DFT results

[r2SCAN] Pt₂NiCu₃, thin film exposing the (001) face, ca. 11 Å thick, in the ordered crystal's own setting, outermost Cu sites occupied by Ru: magnetic moment per atom = 0.6 μ_B/atom
[PBEsol] trigonal V₃Mo₅N₈ (space group No. 164), As_N (next to 3 Mo and 3 V), site fraction 1/16: DOS within ~0.4 eV of E_F = 0.478 states/eV per atom
[PBEsol] Sr2Ag4ZnAl3 (space group P-4m2), Ge substituting for Al (4-fold site), 1 in 12: substitution energy E_sub = -0.2 eV
[PBEsol] KTiF2Cl2 (space group P4/mmm), Sr substituting for K, 1 in 4: DOS within ~0.4 eV of E_F = 0.378 states/eV per atom, near-E_F spin polarization = 98.21 %, total magnetic moment per cell = 5 μ_B, max. atomic spin moment m_s = 0.913 μ_B